SiO₂ (silicon dioxide) in P4₁22 by r²SCAN => crystallographic density Dx 2.31 g/cm^3, cohesive energy (E_coh) 6.45 eV/atom [experiment: SiO2 (phase not stated): density 2.65 g/cm³ (crystalline); SiO2 (α-tridymite): cohesive energy 6.3675 eV per atom (0 K)]
cryolite-type Na₃DyCl₆ by PBE => crystallographic density Dx 2.80 g/cm^3, ΔE vs. competing phases 0 meV/atom
RbTaTe₃ in C222₁ by r²SCAN => crystallographic density Dx 6.08 g/cm^3, cohesive energy (E_coh) 3.82 eV/atom, electronic DOS g(EF) 0.23 per eV per atom
CaMgSi in Pnma by r²SCAN => crystallographic density Dx 2.24 g/cm^3, ΔE vs. competing phases -80 meV/atom, cohesive energy (E_coh) 3.32 eV/atom
CaZn₂ in Imma by r²SCAN => crystallographic density Dx 4.59 g/cm^3, cohesive energy (E_coh) 1.99 eV/atom, electronic DOS g(EF) 0.465 per eV per atom
MnSeO3 in Pnma by r²SCAN+rVV10 => crystallographic density Dx 4.99 g/cm^3, ΔE vs. competing phases 109 meV/atom, cohesive energy (E_coh) 4.33 eV/atom
Li7Bi2S3Br7 in P3m1 by r²SCAN+D4 => crystallographic density Dx 3.95 g/cm^3, ΔE vs. competing phases 28 meV/atom
kravtsovite (PdAg₂S) by r²SCAN => crystallographic density Dx 8.47 g/cm^3, ΔE vs. competing phases 38 meV/atom, cohesive energy (E_coh) 3.39 eV/atom, electronic DOS g(EF) 0.10 per eV per atom
U3Si2C in P4/mbm by r²SCAN => crystallographic density Dx 10.91 g/cm^3, ΔE vs. competing phases 6 meV/atom, cohesive energy (E_coh) 5.91 eV/atom, electronic DOS g(EF) 0.88 per eV per atom
LaGaSn in P3m1 by r²SCAN => crystallographic density Dx 6.68 g/cm^3, ΔE vs. competing phases -24 meV/atom, cohesive energy (E_coh) 4.16 eV/atom, electronic DOS g(EF) 0.04 per eV per atom
Mn₂Cl₅ in P2₁ by r²SCAN+U+rVV10 => crystallographic density Dx 2.99 g/cm^3, ΔE vs. competing phases 25 meV/atom
ilmenite-type NiMnO₃ by r²SCAN => crystallographic density Dx 5.78 g/cm^3, ΔE vs. competing phases -54 meV/atom, cohesive energy (E_coh) 5.03 eV/atom
BaMg5Bi4 in P-3m1 by r²SCAN => crystallographic density Dx 5.85 g/cm^3, ΔE vs. competing phases 11 meV/atom, cohesive energy (E_coh) 2.52 eV/atom
KCuO in Cmcm by PBE => crystallographic density Dx 2.94 g/cm^3, ΔE vs. competing phases 8 meV/atom, cohesive energy (E_coh) 3.48 eV/atom [experiment: KCuO (KAgO type, I-4m2): density 3.32 g/cm³ (X-ray density)]
CsHg5Cl11 in C2/m by PBE => crystallographic density Dx 4.27 g/cm^3, ΔE vs. competing phases 2 meV/atom, cohesive energy (E_coh) 1.86 eV/atom
Cu3O4 in P21/c by r²SCAN+rVV10 => crystallographic density Dx 6.09 g/cm^3, cohesive energy (E_coh) 4.11 eV/atom, electronic DOS g(EF) 0.337 per eV per atom
KPrO2 in R-3m by HSE06 => crystallographic density Dx 4.84 g/cm^3, ΔE vs. competing phases -108 meV/atom
YPt₂Sn₂ in P2₁/m by r²SCAN => crystallographic density Dx 10.88 g/cm^3, ΔE vs. competing phases 113 meV/atom, cohesive energy (E_coh) 5.24 eV/atom, electronic DOS g(EF) 0.43 per eV per atom
ScAsO₄ (scandium arsenate) in P2₁/c by PBE => crystallographic density Dx 4.73 g/cm^3, ΔE vs. competing phases 104 meV/atom, cohesive energy (E_coh) 5.38 eV/atom
Sm4Mg13Ni4Cd3 in Cmmm by r²SCAN => crystallographic density Dx 4.83 g/cm^3, ΔE vs. competing phases 33 meV/atom, electronic DOS g(EF) 0.51 per eV per atom
LaSeBr in P6̄2m by PBE => crystallographic density Dx 5.97 g/cm^3, ΔE vs. competing phases 106 meV/atom, cohesive energy (E_coh) 4.67 eV/atom
Li3TlP2 in I-42d by r²SCAN => crystallographic density Dx 4.26 g/cm^3, ΔE vs. competing phases 48 meV/atom, cohesive energy (E_coh) 2.79 eV/atom
Rb₂Tl₂In in Fmm2 by r²SCAN+rVV10 => crystallographic density Dx 6.08 g/cm^3, ΔE vs. competing phases 28 meV/atom, cohesive energy (E_coh) 1.98 eV/atom, electronic DOS g(EF) 0.06 per eV per atom
AgVO₃ (silver metavanadate) in C2 by PBE => crystallographic density Dx 2.58 g/cm^3, ΔE vs. competing phases 29 meV/atom, cohesive energy (E_coh) 5.12 eV/atom [experiment: AgVO3 (orthorhombic): density 5200 kg/m³, or 5.2 g/cm³]
YHTe in P-6m2 by r²SCAN+rVV10 => crystallographic density Dx 6.22 g/cm^3, ΔE vs. competing phases -107 meV/atom, cohesive energy (E_coh) 4.43 eV/atom
K₇Mn₂O₆Br₃ in Cm by r²SCAN => crystallographic density Dx 2.41 g/cm^3, cohesive energy (E_coh) 3.78 eV/atom
Mn3O8 in R-3m by r²SCAN+U => crystallographic density Dx 4.01 g/cm^3, ΔE vs. competing phases 423 meV/atom, electronic DOS g(EF) 0.07 per eV per atom
KVO₃·H₂O in Pnma by r²SCAN => crystallographic density Dx 2.59 g/cm^3, ΔE vs. competing phases 13 meV/atom, cohesive energy (E_coh) 4.66 eV/atom
KTaB₂O₆ in Pmn2₁ by r²SCAN => crystallographic density Dx 4.16 g/cm^3, ΔE vs. competing phases 9 meV/atom, cohesive energy (E_coh) 6.59 eV/atom
Na₉Sr₃Ni₃MoF₂₄ in P1 by r²SCAN => crystallographic density Dx 3.80 g/cm^3, ΔE vs. competing phases 29 meV/atom, cohesive energy (E_coh) 4.45 eV/atom
EuAuIn₂ in Cmcm by r²SCAN => crystallographic density Dx 9.80 g/cm^3, ΔE vs. competing phases -3 meV/atom, cohesive energy (E_coh) 3.25 eV/atom, electronic DOS g(EF) 0.47 per eV per atom
FeAl₃O₆ in R3 by PBEsol => crystallographic density Dx 4.32 g/cm^3